Calculated properties

[PBEsol on HSE06 geometries] rutile SnO2 in P42/mnm, Hg on Sn's site, charge 0, spin 1, about D2h symmetry, nucleus: Sn with 6 O at 2.04 to 2.07 Å, 3.23 Å from the atom with the most spin, mean of 2 alike (remark: the isotropic part lacks core polarization): a_iso(¹¹⁹Sn) = 91.1 MHz, A_dip(¹¹⁹Sn) (A∥ = A_iso + 2A_dip) = -2.24 MHz